formula	symmetry	case	method	result
Pd₃Tl₂Se₂	R3̄m	(0001)-oriented surface, slab: large	r2SCAN meta-GGA	DFT-r2SCAN adsorption energy of atomic nitrogen 2.37 eV; DFT-r2SCAN adsorption energy of atomic oxygen 2.00 eV; r²SCAN adsorption energy difference ΔE_N* − ΔE_O* 0.38 eV
Cr3B2	P4/mbm	(201) surface	r2SCAN meta-GGA	DFT-r2SCAN adsorption energy of atomic nitrogen -1.60 eV